{"compound": "a-SiO2 terminated by OH at an areal density of 4.1 nm⁻²", "system": "band of the bend of OH bonded to Si (the lower in wavenumber of 2 such; 3 modes per cell) at the reacting site before the step O-H* + O-Ru(C5H5)* → (O)2Ru* + CpH (earlier: RuCp2 binds at O-H and loses Cp as CpH), 1.5 nm² cell", "method": "r²SCAN+rVV10", "remark": "one small patch, and a learned potential made the glass", "share of the named motion in the band [%]": 63}